NaAgP₂O₆ (C2/c) by DFT (r2SCAN) -> electron mass (at 15° from the normal to the bc plane) 0.49 m_e, electron mass (along b) 0.55 m_e, electron mass (at 15° from c) 0.61 m_e
Fe(SCN)₂ (C2/m) by r2SCAN+rVV10 -> mean electron mass 3.70 electron masses
BaCuSn2 (Cmmm) by DFT (r2SCAN) -> permittivity at 633 nm (ε1) 1.1, permittivity at 633 nm (ε2) 14
C6H8MnN10O2 (Aea2) by r2SCAN+rVV10 -> electron mass (along c) 2.8 m_e, electron mass (along b) 14 m_e